{"formula": "ordered Zr₀.₂₅Ti₀.₇₅Si₂", "sg": "Amm2", "case": "neutral zirconium antisite on the titanium site (site 1 of 2), 36-atom cell, from the pure elements", "xc": "DFT (r2SCAN)", "formation energy E_f [eV]": -0.04}